Simulation summary

1. amorphous InGaZnO₄ generated with a cooling rate of 270 K/ps, O atom (bonded to 1 In, 1 Ga and 1 Zn; 2.69 Å from the defect) at an O vacancy holding one H (charge -1; as H on metal; the missing O was bonded to 1 In, 1 Ga and 2 Zn; nearest metals Ga at 1.9 Å, Zn at 2.1 Å, In at 2.3 Å, Ga at 2.4 Å and Zn at 2.5 Å): r²SCAN (remark: not checked against measurements; a learned potential made the glass; metals trap two of the electrons, and in HSE06 such forms are almost never as stable as charge +1; without the cell's charged background, about 0.2 eV higher per unit of positive charge; with the core hole its sign may differ) ΔEB(O 1s, initial state) with respect to the pristine-film O average -0.36 eV, O 1s binding energy shift without final-state effects, relative to the same atom in the absence of the defect 0.21 eV
2. amorphous InGaZnO_x (In/Ga/Zn molar ratio 4/1/1), O atom (bonded to 1 In, 1 Ga and 1 Zn; 3.79 Å from the defect) at an O vacancy holding one H (charge +1; as H on metal; the missing O was bonded to 4 In; nearest metals In at 2.0 Å, In at 2.1 Å, In at 2.2 Å, In at 2.8 Å and In at 3.7 Å): r²SCAN (remark: not checked against measurements; a learned potential made the glass; without the cell's charged background, about 0.2 eV higher per unit of positive charge; with the core hole its sign may differ) ΔEB(O 1s, initial state) with respect to the pristine-film O average -0.28 eV, O 1s binding energy shift without final-state effects, relative to the same atom in the absence of the defect 0.06 eV
3. amorphous In-Zn oxide (In:Zn = 1:3), O atom (bonded to 2 In and 2 Zn; 3.08 Å from the defect) at interstitial H (charge +1; as a hydroxyl; nearest metals Zn at 2.4 Å, Zn at 2.5 Å, Zn at 2.6 Å, In at 2.7 Å and Zn at 2.8 Å): r²SCAN (remark: not checked against measurements; a learned potential made the glass; includes a lasting rearrangement of the glass; without the cell's charged background, about 0.2 eV higher per unit of positive charge; with the core hole its sign may differ) ΔEB(O 1s, initial state) with respect to the pristine-film O average 0.22 eV, O 1s binding energy shift without final-state effects, relative to the same atom in the absence of the defect 0.01 eV
4. amorphous InGaZnO_x (In/Ga/Zn molar ratio 1/1/2), O atom (bonded to 1 Ga and 3 Zn; 2.74 Å from the defect) at an O vacancy holding one H (charge +1; as H on metal; the missing O was bonded to 1 In and 2 Zn; nearest metals Zn at 1.8 Å, In at 2.0 Å, Zn at 2.8 Å, Zn at 2.9 Å and Zn at 3.0 Å): r²SCAN (remark: not checked against measurements; a learned potential made the glass; without the cell's charged background, about 0.2 eV higher per unit of positive charge; with the core hole its sign may differ) ΔEB(O 1s, initial state) with respect to the pristine-film O average 0.56 eV, O 1s binding energy shift without final-state effects, relative to the same atom in the absence of the defect 0.20 eV
5. amorphous Ga₂O₃, O atom (bonded to 3 Ga; 3.12 Å from the defect) at an O vacancy holding one H (charge -1; as H on metal; the missing O was bonded to 4 Ga; nearest metals Ga at 1.9 Å, Ga at 2.1 Å, Ga at 2.2 Å, Ga at 2.3 Å and Ga at 3.2 Å): r²SCAN (remark: not checked against measurements; a learned potential made the glass; metals trap two of the electrons, and in HSE06 such forms are almost never as stable as charge +1; without the cell's charged background, about 0.2 eV higher per unit of positive charge; with the core hole its sign may differ) ΔEB(O 1s, initial state) with respect to the pristine-film O average 0.20 eV, O 1s binding energy shift without final-state effects, relative to the same atom in the absence of the defect -0.05 eV
6. amorphous InGaZnO_x (In/Ga/Zn molar ratio 2/2/1), O atom (bonded to 1 In and 2 Ga; to 1 In and 3 Ga without the defect; 2.80 Å from the defect) at interstitial H (charge +1; as a hydroxyl; nearest metals Ga at 2.4 Å, Zn at 2.5 Å, Ga at 2.5 Å, Ga at 2.8 Å and In at 2.9 Å): r²SCAN (remark: not checked against measurements; a learned potential made the glass; includes a lasting rearrangement of the glass; without the cell's charged background, about 0.2 eV higher per unit of positive charge; with the core hole its sign may differ) ΔEB(O 1s, initial state) with respect to the pristine-film O average -0.35 eV, O 1s binding energy shift without final-state effects, relative to the same atom in the absence of the defect -0.59 eV
7. amorphous oxide of In and Ga in the atomic ratio 1:2, O atom (bonded to 1 In and 3 Ga; 2.43 Å from the defect) at an O vacancy holding one H (charge -1; as H on metal; the missing O was bonded to 2 In and 2 Ga; nearest metals Ga at 1.9 Å, Ga at 2.4 Å, In at 2.5 Å, In at 2.6 Å and In at 2.7 Å): r²SCAN (remark: not checked against measurements; a learned potential made the glass; metals trap two of the electrons, and in HSE06 such forms are almost never as stable as charge +1; without the cell's charged background, about 0.2 eV higher per unit of positive charge; with the core hole its sign may differ) ΔEB(O 1s, initial state) with respect to the pristine-film O average 0.49 eV, O 1s binding energy shift without final-state effects, relative to the same atom in the absence of the defect 0.31 eV
8. amorphous In-Ga-Zn oxide (In:Ga:Zn = 5:1:3), O atom (bonded to 2 In and 2 Zn; 3.59 Å from the defect) at interstitial H (charge +1; as a hydroxyl; nearest metals Zn at 2.3 Å, Zn at 2.6 Å, In at 2.6 Å, In at 2.6 Å and Ga at 2.8 Å): r²SCAN (remark: not checked against measurements; a learned potential made the glass; without the cell's charged background, about 0.2 eV higher per unit of positive charge; with the core hole its sign may differ) ΔEB(O 1s, initial state) with respect to the pristine-film O average 0.20 eV, O 1s binding energy shift without final-state effects, relative to the same atom in the absence of the defect 0.05 eV
9. amorphous oxide of In and Zn in the atomic ratio 5:1, O atom (bonded to 2 In and 2 Zn; 3.80 Å from the defect) at an O vacancy holding one H (charge +1; as H on metal; the missing O was bonded to 3 In and 1 Zn; nearest metals In at 2.0 Å, Zn at 2.5 Å, In at 2.6 Å, In at 2.8 Å and In at 3.0 Å): r²SCAN (remark: not checked against measurements; a learned potential made the glass; without the cell's charged background, about 0.2 eV higher per unit of positive charge; with the core hole its sign may differ) ΔEB(O 1s, initial state) with respect to the pristine-film O average 0.39 eV, O 1s binding energy shift without final-state effects, relative to the same atom in the absence of the defect 0.06 eV
10. amorphous InGaZnO_x (In/Ga/Zn molar ratio 3/1/1), O atom (bonded to 3 In; 3.68 Å from the defect) at an O vacancy (charge +2; the missing O was bonded to 2 In and 1 Ga; nearest metals Ga at 1.9 Å, In at 2.2 Å, In at 2.2 Å, In at 3.4 Å and In at 3.8 Å): r²SCAN (remark: not checked against measurements; a learned potential made the glass; includes a lasting rearrangement of the glass; without the cell's charged background, about 0.2 eV higher per unit of positive charge; with the core hole its sign may differ) ΔEB(O 1s, initial state) with respect to the pristine-film O average -0.02 eV, O 1s binding energy shift without final-state effects, relative to the same atom in the absence of the defect 0.00 eV
11. amorphous oxide of In and Ga in the atomic ratio 1:1, O atom (bonded to 3 In; to 3 In and 1 Ga without the defect; 2.59 Å from the defect) at interstitial H (charge -1; as a hydroxyl; nearest metals Ga at 2.4 Å, Ga at 2.5 Å, In at 2.7 Å, In at 2.7 Å and Ga at 2.7 Å): r²SCAN (remark: not checked against measurements; a learned potential made the glass; metals trap two of the electrons, and in HSE06 such forms are almost never as stable as charge +1; includes a lasting rearrangement of the glass; without the cell's charged background, about 0.2 eV higher per unit of positive charge; with the core hole its sign may differ) ΔEB(O 1s, initial state) with respect to the pristine-film O average -0.32 eV, O 1s binding energy shift without final-state effects, relative to the same atom in the absence of the defect -0.37 eV
12. amorphous InGaZnO_x (In/Ga/Zn molar ratio 1/3/2), O atom (bonded to 1 In, 1 Ga and 1 Zn; 2.98 Å from the defect) at interstitial H (charge +1; as a hydroxyl; nearest metals Ga at 2.4 Å, Zn at 2.6 Å, In at 2.6 Å, Ga at 2.7 Å and Zn at 2.9 Å): r²SCAN (remark: not checked against measurements; a learned potential made the glass; without the cell's charged background, about 0.2 eV higher per unit of positive charge; with the core hole its sign may differ) ΔEB(O 1s, initial state) with respect to the pristine-film O average 0.01 eV, O 1s binding energy shift without final-state effects, relative to the same atom in the absence of the defect -0.04 eV
13. amorphous In-Ga-Zn oxide (In:Ga:Zn = 10:1:1), O atom (bonded to 4 In; 2.96 Å from the defect) at an O vacancy holding one H (charge -1; as H on metal; the missing O was bonded to 4 In; nearest metals In at 2.2 Å, In at 2.2 Å, In at 2.2 Å, In at 2.3 Å and In at 3.6 Å): r²SCAN (remark: not checked against measurements; a learned potential made the glass; it may ionize in a larger cell; metals trap two of the electrons, and in HSE06 such forms are almost never as stable as charge +1; without the cell's charged background, about 0.2 eV higher per unit of positive charge; with the core hole its sign may differ) ΔEB(O 1s, initial state) with respect to the pristine-film O average -0.19 eV, O 1s binding energy shift without final-state effects, relative to the same atom in the absence of the defect -0.15 eV
14. amorphous InGaZnO_x (In/Ga/Zn molar ratio 3/1/2), O atom (bonded to 2 In and 1 Zn; to 2 In, 1 Ga and 1 Zn without the defect; 2.02 Å from the defect) at an O vacancy (charge +2; the missing O was bonded to 3 In and 1 Zn; nearest metals Zn at 1.9 Å, In at 2.3 Å, In at 2.4 Å, In at 2.6 Å and In at 3.4 Å): r²SCAN (remark: not checked against measurements; a learned potential made the glass; includes a lasting rearrangement of the glass; without the cell's charged background, about 0.2 eV higher per unit of positive charge; with the core hole its sign may differ) ΔEB(O 1s, initial state) with respect to the pristine-film O average -0.05 eV, O 1s binding energy shift without final-state effects, relative to the same atom in the absence of the defect -0.03 eV
15. amorphous InGaZnO_x (In/Ga/Zn molar ratio 2/1/1), O atom (bonded to 1 In, 1 Ga and 1 Zn; 2.93 Å from the defect) at interstitial H (charge -1; as a hydroxyl; nearest metals Zn at 2.1 Å, Zn at 2.3 Å, Ga at 2.3 Å, In at 2.7 Å and In at 3.0 Å): r²SCAN (remark: not checked against measurements; a learned potential made the glass; it may ionize in a larger cell; metals trap two of the electrons, and in HSE06 such forms are almost never as stable as charge +1; without the cell's charged background, about 0.2 eV higher per unit of positive charge; with the core hole its sign may differ) ΔEB(O 1s, initial state) with respect to the pristine-film O average -0.30 eV, O 1s binding energy shift without final-state effects, relative to the same atom in the absence of the defect 0.17 eV
16. amorphous InGaZnO_x (In/Ga/Zn molar ratio 4/2/3), O atom (bonded to 4 In; 3.96 Å from the defect) at interstitial H (charge -1; as a hydroxyl; nearest metals Zn at 2.4 Å, Zn at 2.4 Å, Ga at 2.5 Å, Zn at 2.6 Å and Ga at 2.8 Å): r²SCAN (remark: not checked against measurements; a learned potential made the glass; it may ionize in a larger cell; metals trap two of the electrons, and in HSE06 such forms are almost never as stable as charge +1; without the cell's charged background, about 0.2 eV higher per unit of positive charge; with the core hole its sign may differ) ΔEB(O 1s, initial state) with respect to the pristine-film O average 0.18 eV, O 1s binding energy shift without final-state effects, relative to the same atom in the absence of the defect -0.18 eV
17. amorphous InGaZnO_x (In/Ga/Zn molar ratio 2/1/2), O atom (bonded to 2 In and 1 Zn; 3.19 Å from the defect) at interstitial H (charge -1; as a hydroxyl; nearest metals Zn at 2.6 Å, In at 2.7 Å, In at 2.7 Å, In at 2.8 Å and Zn at 3.0 Å): r²SCAN (remark: not checked against measurements; a learned potential made the glass; metals trap two of the electrons, and in HSE06 such forms are almost never as stable as charge +1; includes a lasting rearrangement of the glass; without the cell's charged background, about 0.2 eV higher per unit of positive charge; with the core hole its sign may differ) ΔEB(O 1s, initial state) with respect to the pristine-film O average -0.33 eV, O 1s binding energy shift without final-state effects, relative to the same atom in the absence of the defect 0.05 eV
18. amorphous InGaZnO_x (In/Ga/Zn molar ratio 5/1/6), O atom (bonded to 1 In and 3 Zn; 3.69 Å from the defect) at an O vacancy holding one H (charge -1; as H on metal; the missing O was bonded to 2 In and 2 Zn; nearest metals In at 1.6 Å, In at 1.9 Å, In at 2.5 Å, Zn at 2.5 Å and Zn at 2.8 Å): r²SCAN (remark: not checked against measurements; a learned potential made the glass; it may ionize in a larger cell; metals trap two of the electrons, and in HSE06 such forms are almost never as stable as charge +1; includes a lasting rearrangement of the glass; without the cell's charged background, about 0.2 eV higher per unit of positive charge; with the core hole its sign may differ) ΔEB(O 1s, initial state) with respect to the pristine-film O average -0.08 eV, O 1s binding energy shift without final-state effects, relative to the same atom in the absence of the defect -0.08 eV
19. amorphous oxide of Ga and Zn in the atomic ratio 1:1, O atom (bonded to 2 Ga and 1 Zn; 3.08 Å from the defect) at interstitial H (charge -1; as H on metal; nearest metals Zn at 1.6 Å, Zn at 1.9 Å, Ga at 2.2 Å, Ga at 3.0 Å and Ga at 3.1 Å): r²SCAN (remark: not checked against measurements; a learned potential made the glass; usually not the lowest form at this charge; without the cell's charged background, about 0.2 eV higher per unit of positive charge; with the core hole its sign may differ) ΔEB(O 1s, initial state) with respect to the pristine-film O average 0.24 eV, O 1s binding energy shift without final-state effects, relative to the same atom in the absence of the defect 0.09 eV
20. amorphous In-Ga-Zn oxide (In:Ga:Zn = 1:2:1), O atom (bonded to 3 In; 3.46 Å from the defect) at an O vacancy (charge 0; the missing O was bonded to 1 In, 2 Ga and 1 Zn; nearest metals Ga at 1.6 Å, In at 1.7 Å, Ga at 2.1 Å, Zn at 2.5 Å and Zn at 3.6 Å): r²SCAN (remark: not checked against measurements; a learned potential made the glass; with the core hole its sign may differ) ΔEB(O 1s, initial state) with respect to the pristine-film O average -0.54 eV, O 1s binding energy shift without final-state effects, relative to the same atom in the absence of the defect -0.41 eV
21. amorphous In-Zn oxide (In:Zn = 1:1), O atom (bonded to 2 In and 2 Zn; 2.65 Å from the defect) at interstitial H (charge -1; as H on metal; nearest metals Zn at 1.6 Å, Zn at 1.8 Å, In at 2.6 Å, In at 2.8 Å and Zn at 3.2 Å): r²SCAN (remark: not checked against measurements; a learned potential made the glass; usually not the lowest form at this charge; includes a lasting rearrangement of the glass; without the cell's charged background, about 0.2 eV higher per unit of positive charge; with the core hole its sign may differ) ΔEB(O 1s, initial state) with respect to the pristine-film O average 0.09 eV, O 1s binding energy shift without final-state effects, relative to the same atom in the absence of the defect -0.08 eV
22. amorphous oxide of In and Ga in the atomic ratio 3:1, O atom (bonded to 3 In and 1 Ga; 3.29 Å from the defect) at interstitial H (charge -1; as a hydroxyl; nearest metals In at 2.6 Å, In at 2.7 Å, In at 2.8 Å, In at 2.9 Å and In at 3.1 Å): r²SCAN (remark: not checked against measurements; a learned potential made the glass; it may ionize in a larger cell; metals trap two of the electrons, and in HSE06 such forms are almost never as stable as charge +1; without the cell's charged background, about 0.2 eV higher per unit of positive charge; with the core hole its sign may differ) ΔEB(O 1s, initial state) with respect to the pristine-film O average 0.34 eV, O 1s binding energy shift without final-state effects, relative to the same atom in the absence of the defect 0.06 eV
23. amorphous In2O3, O atom (bonded to 4 In; 3.66 Å from the defect) at an O vacancy holding one H (charge +1; as H on metal; the missing O was bonded to 3 In; nearest metals In at 1.6 Å, In at 2.2 Å, In at 2.4 Å, In at 3.1 Å and In at 3.8 Å): r²SCAN (remark: not checked against measurements; a learned potential made the glass; includes a lasting rearrangement of the glass; without the cell's charged background, about 0.2 eV higher per unit of positive charge; with the core hole its sign may differ) ΔEB(O 1s, initial state) with respect to the pristine-film O average 0.25 eV, O 1s binding energy shift without final-state effects, relative to the same atom in the absence of the defect -0.08 eV
24. amorphous InGaZnO_x (In/Ga/Zn molar ratio 1/1/4), O atom (bonded to 2 Ga and 2 Zn; 3.19 Å from the defect) at an O vacancy (charge 0; the missing O was bonded to 1 In, 1 Ga and 2 Zn; nearest metals Ga at 1.6 Å, Zn at 1.7 Å, In at 2.4 Å, Zn at 2.6 Å and Zn at 3.3 Å): r²SCAN (remark: not checked against measurements; a learned potential made the glass; with the core hole its sign may differ) ΔEB(O 1s, initial state) with respect to the pristine-film O average 0.81 eV, O 1s binding energy shift without final-state effects, relative to the same atom in the absence of the defect -0.16 eV